Calculated properties

[r²SCAN+rVV10] two-layer HfSSe on ZrS2 heterostructure in the AbC AcB stacking, with Se-Hf-S sequence from the bottom in the top layer, anion positions in capital letters, lowest plane first, strained to remove the lattice mismatch (remark: not checked against measurements): theoretical bandgap energy = 0.93 eV
[r²SCAN+rVV10//rev-vdW-DF2] the reaction Zn(C2H5)(acac)* → Zn(acac)* + C2H5* on Co(0001), acac: acetylacetonate (remark: the same calculation in rev-vdW-DF2 missed its lab check; a bond is so stretched that an adsorbate may be little more than its pieces): E_a from the adsorbed reactant = 0.07 eV
[HSE06] rutile SnO2, Co_Sn, charge 0, spin 1/2, about D2h symmetry, nucleus: Sn with 6 O at 2.06 to 2.07 Å, 5.85 Å from the atom with the most spin, mean of 4 alike (remark: the isotropic part lacks core polarization): isotropic component of the tin-119 hyperfine tensor = -2.78 MHz, A_dip(¹¹⁹Sn) (A∥ = A_iso + 2A_dip) = -0.09 MHz
[PBEsol] a 2-atom Ag cluster on W(110), with half a layer of O in threefold hollows (2×1), lowest form found, unreacted with the surface (remark: the same calculation in r2SCAN+rVV10 missed its lab check): energy gain per atom on clustering of isolated adatoms (positive if clustering is favourable) = 0.12 eV, reaction energy for cluster(N) → cluster(N−1) + isolated adatom, all adsorbed = 0.24 eV, formation energy per atom relative to the bulk metal = 0.51 eV, E_bind per atom, free-atom reference (positive = stable) = 2.58 eV
[r2SCAN] amorphous oxide with a metal composition of In:Ga:Zn = 2:1:3, O atom (bonded to 1 In, 1 Ga and 2 Zn; 2.87 Å from the defect) at interstitial H (charge -1; as a hydroxyl; nearest metals Zn at 2.4 Å, Ga at 2.4 Å, In at 2.6 Å, In at 2.8 Å and Zn at 3.0 Å) (remark: not checked against measurements; a learned potential made the glass; metals trap two of the electrons, and in HSE06 such forms are almost never as stable as charge +1; without the cell's charged background, about 0.2 eV higher per unit of positive charge; with the core hole its sign may differ): ΔE_B(O 1s, initial state) with respect to the pristine-film O average = 0.34 eV, initial-state oxygen 1s core-electron binding energy minus that of the same atom without the defect = 0.10 eV
[RPBE] Al2Sc [No. 227], N_i–v_Sc, in a hole beside the vacant site (remark: not checked against measurements): formation energy relative to that of another arrangement of the same pair = -0.22 eV, ΔE_f relative to the most stable N site (Al-rich limit set by E_f = 0 for a native defect) = 0.82 eV, ΔE_f relative to the most stable N site (Sc-rich limit set by E_f = 0 for a native defect) = 2.67 eV, formation energy relative to the most stable N site, at the midpoint of the chemical potential range = 1.74 eV
[r²SCAN on r²SCAN+rVV10 geometries] clean (010)-oriented NiSi surface (Pnma convention, b shorter than a and c), intact adsorbed AlMeCl2, areal coverage of 0.89 per square nanometer (remark: the thin slab distorts; the surface is metastable, as it has a lower form; at best metastable, as a reacted form is lower): Φ_(surface+adsorbate) = 4.71 eV
[PBEsol] chlorine at the coincidence-lattice interface between Cu(111) and the N-terminated (000-1) face of wurtzite-structure AlN, area per solute 0.72 nm², supercell with 13:9 surface cells, rotation angle 13.9°, in-plane strains in AlN of -2.2% and -2.2% (remark: not checked against measurements; an idealized interface, with no sites tried inside the AlN; the cell's two interfaces act on each other across the thin layer; it's nearly two separate defects in one place; may depend strongly on the coverage): solute binding energy at the most stable site relative to a substitutional site in bulk Cu, negative if bound = -1.59 eV
[r²SCAN+rVV10] CuInP2S6-type CuLaP2S6 monolayer, in a form with the mobile ion in the middle plane, moved towards the other metal, on the polar form's lattice (remark: not checked against measurements): E_rel (reference: polar phase) = 251.51 meV per 10-atom cell
[LAK on r²SCAN geometries] In-Zn-O in the amorphous phase (In:Zn at. ratio 1:3), Zn atom (with a share of the trapped electrons; neighbours O at 2.06 and 2.08 Å; H at 1.60 Å; nearest metal Zn at 2.61 Å; 1.48 Å from the defect) at an O vacancy with one H 2.5 Å away (charge -1; as H on metal; the missing O was bonded to 1 In and 3 Zn; the metals nearest to the vacant site are Zn at 1.5 Å, Zn at 1.7 Å, In at 2.1 Å, Zn at 2.1 Å and Zn at 3.1 Å) (remark: such values missed their lab check; a learned potential made the glass; it may ionize in a larger cell; metals trap two of the electrons, and in HSE06 such forms are almost never as stable as charge +1; the sign means little, as η is near 1): ⁶⁷Zn NQCC (C_Q) = 19.3 MHz, EFG asymmetry parameter η = 0.97
[r2SCAN] amorphous oxide with a metal composition of In:Ga:Zn = 3:1:1, O atom (bonded to 3 In; 3.72 Å from the defect) at an O vacancy with one H 3.4 Å away (charge -1; as H on metal; the missing O was bonded to 2 In, 1 Ga and 1 Zn; the metals nearest to the vacant site are In at 1.9 Å, In at 1.9 Å, In at 2.5 Å, Zn at 2.5 Å and Ga at 3.3 Å) (remark: not checked against measurements; a learned potential made the glass; metals trap two of the electrons, and in HSE06 such forms are almost never as stable as charge +1; without the cell's charged background, about 0.2 eV higher per unit of positive charge; with the core hole its sign may differ): ΔE_B(O 1s, initial state) with respect to the pristine-film O average = -0.24 eV, initial-state oxygen 1s core-electron binding energy minus that of the same atom without the defect = -0.18 eV
[HSE06] Si on C's site near the interface of nitrided SiO2 on the polar faces of 4H-SiC, 6.4 Å into the 4H-SiC from interface 1, the Si face, (0001), of 4H-SiC against nitrided SiO2, at a site bonded to 4 Si (remark: one site in one model; this method missed its lab check): isotropic Si-29 hyperfine coupling constant of the atom with the largest spin density, charge state +1 = -3.8 MHz